{"compound": "KB2AsO6", "space_group": "R-3", "method": "DFT-r2SCAN", "remark": "doubtful", "hole effective mass (harmonic mean over directions) [m₀]": 2.932}
{"compound": "HfZrPd₃Ag", "space_group": "#44", "method": "r²SCAN+SOC", "cell volume per atom [Å³/atom]": 17}
{"compound": "CoPdNi₂", "space_group": "#160", "system": "+2.4% biaxial strain in the (0001) plane", "method": "DFT-r2SCAN", "total magnetic moment per atom [Bohr magnetons per atom]": 0.9}
{"compound": "SnGe3O8", "space_group": "Immm", "method": "optB88-vdW", "energy relative to the composition-weighted average of GeO₂ and SnO₂ in their P42/mnm forms [meV/atom]": 37.83}
{"compound": "bismuth metasilicate", "space_group": "#36", "system": "-0.5% biaxial strain in the (100) plane", "method": "DFT-r2SCAN", "total energy per atom referenced to zero strain [meV/atom]": 0.349, "direction-averaged in-plane stress σip (positive for tension) [GPa]": -0.801}
{"compound": "CaYIr2Rh2", "space_group": "Imm2", "method": "PBEsol+DMFT", "calculated energy band gap [eV]": 0.0}
{"compound": "Y₆Zn₄AlGa", "space_group": "#12", "method": "DFT-PBEsol", "cell volume per atom [Å³/atom]": 22}
{"compound": "CdHgSTe", "space_group": "#160", "system": "-3.6% biaxial strain in the (10-10) plane", "method": "DFT-PBEsol", "cell volume per atom [Å³/atom]": 28}